Simulation summary

SnSi6C (P3m1); DFT-HSE06; average volume per atom: 19.1 Å³/atom
tetragonal PdIrGe (P4/nmm); SCAN; calculated band gap: 0.00 eV
D022 TaPd3, uniaxially strained by +1.2% along [100]; DFT-r2SCAN; c-axis lattice parameter: 7.984 angstrom; volumetric mass density: 13.64 g/cc; average nearest-neighbor distance: 2.762 angstrom; minimum first-shell distance around Ta: 2.762 angstrom; longest center-to-vertex distance in the Ta coordination polyhedron: 2.810 angstrom; mean ε_trans: -0.455 %; vs experimental value: unstrained TaPd3 (D022, I4/mmm): a = 3.88, c = 7.978 Å
monoclinic Cd2Si2P3Sb (C2); r2SCAN+rVV10; average volume per atom: 23.0 Å³/atom
tetragonal Sc2InAlN4 (P4mm); DFT-r2SCAN; ΔEf: -1.33 eV per atom
In4Co4BiSb3 (P-43m), -1% uniaxial strain along [110]; DFT-PBEsol; density of states within about 0.4 eV of the Fermi energy: 0.741 states/eV per atom; E(ε) − E(0): 0.642 meV atom⁻¹; uniaxial stress (tension positive): -1.022 GPa
tetragonal Cu2GaAlSe4 (I-4); DD-r2SCANH; calculated band gap: 1.82 eV; vs experimental value: CuAl0.5Ga0.5Se2 (alloy): band gap 2.21 eV (single crystal, 10 K, from A exciton series, wavelength-modulated reflectivity)
tetragonal Na2Ag2Cl3Br (P4/mmm); WC; harmonic mean of the directional hole effective masses: 0.573 m0
tetragonal Y3Rh2Ag (P4/mmm); rev-vdW-DF2; ΔEf: -0.70 eV per atom
triclinic TlHSnF6 (P1); DFT-PBEsol (remark: without LO-TO splitting); top zone-centre optical mode: 1595 1/cm
B19 VPt; DFT-PBEsol; lowest optical phonon frequency at Γ (imaginary shown as negative): 95.40 1/cm
monoclinic Cu2ZnSiO4 (C2/m); DFT-r2SCAN; calculated band gap: 1.49 eV
PbTe2 (Pnnm); DFT-HSE06; volumetric mass density: 6.489 g/cc; average nearest-neighbor distance: 2.912 angstrom; cell length a: 6.171 angstrom; b lattice parameter: 7.923 angstrom; c-axis lattice parameter: 4.840 angstrom; mean first-shell distance at the Te site: 2.739 angstrom
tetragonal K2CdSiSe4 (I-42m); DFT-r2SCAN; calculated band gap: 2.90 eV
tetragonal AuAg3 (I4/mmm), -3% (001) biaxial strain; DFT-r2SCAN; density of states within about 0.2 eV of the Fermi energy: 0.246 states/eV per atom; ⟨vF⟩: 13.62 10⁵ m/s; E(ε) − E(0): 10.72 meV atom⁻¹; mean in-plane stress (negative in compression): -3.528 GPa
Ba2BN2Br (R-3m), on the lattice of Ba2BN2Cl; DFT-PBEsol (remark: without LO-TO splitting); top zone-centre optical mode: 1735 1/cm